First-principles data

layered hexagonal (held flat) Al0.75Sc0.25N with Gd on 2.08% of the cation sites, stress-free, one quasi-random Al35Sc12GdN48 cell / DFT (LDA) (remark: not checked against measurements) / energy relative to the wurtzite phase: 77.6 meV per formula unit
Si2N2O in Cmc21, vacancy of O, net spin 1 μB at charge -1 and 0 μB at charge -2 / DD-r2SCAN + one-dimensional multiphonon theory with HSE06 coupling (remark: a lower electronic state was found; depends on where the coupling is taken; such values missed their lab check badly, and real capture can be far faster) / direct MPE electron capture cross section at room temperature (initial charge -1): 1.4e-20 cm²